Computed values

Q: What does r²SCAN give for an O atom (bonded to 1 Ga and 2 Zn; 3.32 Å from the defect) at interstitial H (charge +1; as a hydroxyl; nearest metals Zn at 2.3 Å, Ga at 2.5 Å, In at 2.6 Å, Zn at 2.8 Å and In at 2.9 Å) in a-InGaZnO4 at a low density of 5.53 g/cm³ (remark: not checked against measurements; a learned potential made the glass; without the cell's charged background, about 0.2 eV higher per unit of positive charge; with the core hole its sign may differ)?
A: The initial-state ΔBE(O 1s) vs. the O mean in the defect-free film is -0.39 eV and the initial-state O 1s core-level binding energy shift relative to the same atom in the defect-free structure is 0.13 eV.